Ru-Ir-Ni-Al compound RuIrNiAl3 (P4mm) / r2SCAN-L / DOS within ~0.2 eV of EF: 0.269 states/eV per atom
PuCl3 (P63/m), +1.5% biaxial strain in the (0001) plane / GGA-PBEsol (remark: doubtful) / DOS within ~0.2 eV of EF: 2.240 states/eV per atom / spin polarisation of the electronic states near the Fermi level: 100 %
Ta-Ti-Ru-Rh compound TaTiRu4Rh2 (P4/mmm) / LAK / DOS within ~0.2 eV of EF: 0.994 states/eV per atom
titanium selenide (Ti2Se3) (R-3c) / BLYP / DOS within ~0.2 eV of EF: 0.767 states/eV per atom
W-Ta-Mo compound W2TaMo3 (P2/m) / MS-PBEl / DOS within ~0.2 eV of EF: 0.407 states/eV per atom
FeCa2O2F2 (I4/mmm) / r²SCAN / DOS within ~0.2 eV of EF: 0.156 states/eV per atom / spin polarisation of the electronic states near the Fermi level: -64.84 % / max. atomic spin moment ms: 3.203 μB
niobium boride (NbB3) (R-3m), lattice fixed to that of MoB3 / vdW-DF3-opt2 / DOS within ~0.2 eV of EF: 0.410 states/eV per atom
Ba-Ag-Cu compound Ba2AgCu2 (R-3m) / GGA-PBEsol (remark: doubtful) / DOS within ~0.2 eV of EF: 0.704 states/eV per atom
scandium titanium oxide (Sc2TiO) (Cmmm), lattice fixed to that of Sc2ZrO / BEEF-vdW / DOS within ~0.2 eV of EF: 1.030 states/eV per atom / mean Fermi velocity ⟨vF⟩: 2.388 10⁵ m/s
HfTiSe2Te2 (Pm) / r2SCAN+D3(BJ) / DOS within ~0.2 eV of EF: 0.279 states/eV per atom
PbGe (P63mc), on the lattice of SnGe / DFT-LDA / DOS within ~0.2 eV of EF: 0.067 states/eV per atom
Rh-In compound Rh2In3 (P-3m1) / r2SCAN+SOC / DOS within ~0.2 eV of EF: 0.617 states/eV per atom
Cu2HgPbS4 (I-42m), +2% biaxial strain in the (001) plane, other dimensions held / r²SCAN / DOS within ~0.2 eV of EF: 0.291 states/eV per atom / E(ε) − E(0): 7.382 meV/atom / average of the two in-plane principal stresses (tension taken as positive): 2.504 GPa
Zr2TiAuN (P4/mmm), on the lattice of Zr2VAuN / WC / DOS within ~0.2 eV of EF: 0.824 states/eV per atom / spin polarisation of the electronic states near the Fermi level: -8.54 % / max. atomic spin moment ms: 0.247 μB
Pd-Hf compound Pd5Hf (Cmmm), lattice fixed to that of Pd5Zn / r²SCAN / DOS within ~0.2 eV of EF: 0.398 states/eV per atom
hafnium niobium nitride (Hf3NbN4) (P-6m2) / LDA (VWN) / DOS within ~0.2 eV of EF: 0.358 states/eV per atom